First-principles data

crystal & symmetry & case & theory & remark & result \\
\hline
CaCu2Ga & R-3m & - & PET-OMAD-S (machine-learned potential) & - & G$_{H}$ 29.32 GPa; Young's modulus (Voigt–Reuss–Hill average) 75.27 GPa; c$_{11}$ 153.5 GPa; c$_{12}$ 56.68 GPa; c$_{13}$ 18.96 GPa; c$_{33}$ 74.21 GPa \\
RbScGaF$_{7}$ & Amm2 & -1.2% uniaxial strain along [001] & DFT-HSE06 & - & calculated smallest valence-to-conduction band gap at the same k-point 7.243 eV; E$_{strain}$ 0.909 meV/atom; tension-positive uniaxial stress -1.047 GPa \\
Ba$_{2}$PBr & R$\bar{3}$m & - & DFT-HSE06 & - & bulk modulus 28 GPa \\
double perovskite Ba2MnWO6 & Fm-3m & - & DFT-r2SCAN & not the ground state & bulk modulus 137 GPa \\